Computed values

formula & symmetry & system & functional & true stress averaged over the two in-plane directions at ε_biax = 0.8% [GPa] & true stress averaged over the two in-plane directions at ε_biax = 2% [GPa] \\
\hline
germanium(II) telluride (GeTe) & R3m & polar rhombohedral structure, in biaxial tension in (0001), equal strains in the plane, free along its normal & RPBE & 0.60 & 1.44 \\